DFT results

PbCdS2 (space group P3m1); DFT (PBEsol); E_f -0.4 eV/atom
titanium scandium oxide TiScO3 (space group R3c); MACE-MPA-0 (machine-learned potential); E_f -3.3 eV/atom
hafnium platinum sulfide HfPtS4 (space group P2/m); MACE-MPA-0+D3(BJ) (machine-learned potential); E_f -1.0 eV/atom
tantalum titanium vanadium oxide TaTi2VO8 (space group Pmmm); BLYP (remark: doubtful: it includes the strain energy of another functional's geometry); E_f -3.0 eV/atom